Ca3Pd4Ga4 in #217 by r²SCAN → wavelength of the reflectance dip 510 nm, reflectance at the dip 41 %
MgPt2Ag in #123 by r²SCAN → absorption cross section per particle volume (C_abs/V) for a small sphere immersed in water, 400 to 700 nm 19 μm²/μm³, absorption cross section per particle volume (C_abs/V) for a small sphere immersed in water, 700 to 1350 nm 5.2 μm²/μm³
ScNb6Sn6 in #191 by r²SCAN → minimum Nb–Nb interatomic distance 2.88 Å, Nb–Sn nearest-neighbor distance 2.91 Å, Sc–Sn nearest-neighbor distance 3.00 Å
Pr21Fe8C12Bi7 in #225 by r²SCAN (remark: metallic, and in good metals electrons carry most of the heat) → ratio of bulk to shear moduli (K/G) 1.50, longitudinal speed of sound 4.11 km s⁻¹, transverse wave speed c_T 2.44 km s⁻¹, average sound velocity 2.70 km s⁻¹, θ_Debye 283 K, minimal lattice thermal conductivity (k_min) 0.62 W m⁻¹ K⁻¹
RbMnIBr2 in #11 by r²SCAN+U+rVV10 → hole effective mass along a 2.2 m_0, hole effective mass perpendicular to the ab plane 6.8 m_0, hole effective mass along the b axis 7.8 m_0
AgBSe2 in #4 by r²SCAN+rVV10 shifted to the HSE06 gap → long-wavelength index of refraction 2.63, ε_inf 6.94, index of refraction at 589 nm 2.94, double refraction at long wavelengths 0.359, 589 nm birefringence 0.544, direct optical absorption onset E_onset at 1 μm⁻¹ 2.18 eV
CeNiZn in P-62m by r²SCAN → n(Ce 5d) per atom summed over filled states 2.9, cerium 5d band centre (filled states only, Fermi level at zero) -2.24 eV, n(Ce 4f) per atom summed over filled states 1.1, cerium 4f band centre (filled states only, Fermi level at zero) -0.69 eV, n(Ni 3d) per atom summed over filled states 8.9, nickel 3d band centre (filled states only, Fermi level at zero) -2.06 eV
Pr2NCl3 in #72 by r²SCAN → principal EFG component V_zz at the N site -0.75 ×10²¹ V/m², quadrupole asymmetry parameter for nitrogen 0.09, unsigned quadrupole coupling constant (QCC) of N 0.369 MHz, max. NQR freq. (N) 0.285 MHz
KNiPdBr6 in #5 by r²SCAN+U+rVV10 shifted to the HSE06 gap → long-wavelength index of refraction 2.21, ε_inf 4.88, index of refraction at 589 nm 2.51, double refraction at long wavelengths 0.249, 589 nm birefringence 0.476, direct optical absorption onset E_onset at 1 μm⁻¹ 1.43 eV
LiY4CuO8 in Cmmm by HSE06 → calculated E_g^dir 2.43 eV, calculated E_gap with SO coupling 2.11 eV
Sc6SbP2S3 in #12, 121Sb Mössbauer spectrum by r²SCAN → δ_IS (Sb, rel. to InSb) 1.39 mm/s, Sb quadrupole interaction eQV_zz -1.21 mm/s, principal EFG component V_zz at the Sb site 2.76 ×10²¹ V/m², quadrupole asymmetry parameter for antimony 0.32
Pt3Ag4 in #12 by r²SCAN → unscreened intraband plasma energy 5.48 eV, lowest unscreened intraband plasma energy over electric-field directions 4.47 eV, lowest plasmon energy ħω_pl 22.12 eV, negative of the ratio of the real to the imaginary part of the permittivity at 633 nm 0.47, solar absorptance at zero transmittance 33 %, fraction of daylight transmitted by a 10-nm-thick film 26 %